formula	case	method	remark	reverse barrier (from the adsorbed products) [eV]
Cl-terminated (-111) surface of monoclinic HfO2 with 9.2 Cl atoms per nm²	ligand transfer Cl* + CF3COOH → CF3COO* + HCl, which hands CF3COO to a top Hf atom (originally bonded to 4 O and 3 Cl), 1.31 nm² cell	r²SCAN+rVV10	this method missed its lab check on barriers; a far lower form of the product probably exists; a lower path may exist; includes the strain of a crowded layer	1.09